{"compound": "orthorhombic Ga8Au4Re3Mn", "space_group": "Fmm2", "method": "DFT-PBEsol", "mean bond length at the Re site for 12-fold coordination [angstrom]": 2.736}